Simulation summary

| Compound | System | Functional | Remark | Stable charge with the Fermi level at the VBM of Si [e] | Stable charge with the Fermi level at the CBM of Si [e] |
|---|---|---|---|---|---|
| SiO2 on Si(001) under 1.5% biaxial compression | Si dangling bond (backed by three Si, a centre of the Pb family) near the interface, 0.9 Å into the Si from interface 1 | HISS | one site in one model; shallow levels aren't counted | 0.00 | -1 |